Computed values

crystal, symmetry, case, method, remark, result
(001)-oriented H-type lanthanum disilicate surface, "P-1, no. 2", against: SiC, "band alignment (HSE06, as a correction to r2SCAN)", from the mean of two faces 0.5 eV apart; about 0.9 eV more on a face of like energy, HSE06 VBO for holes coming from cubic SiC 0.60 eV; lowest carrier injection barrier from cubic-phase SiC calculated with HSE06 for the lowest-energy facet 0.60 eV
GdBO3, Pnma, "(011) surface, against: SiC", "band alignment (HSE06, as a correction to r2SCAN)", about 1.0 eV more on a face of like energy; the crystal distorts in a learned potential, HSE06 VBO for holes coming from cubic SiC 0.17 eV; lowest carrier injection barrier from cubic-phase SiC calculated with HSE06 for the lowest-energy facet 0.17 eV
(001)-oriented CaGaTaO5 surface, "C2/c, no. 15", against: SiC, "band alignment (HSE06, as a correction to r2SCAN)", about 0.8 eV more on a face of like energy, HSE06 VBO for holes coming from cubic SiC 1.15 eV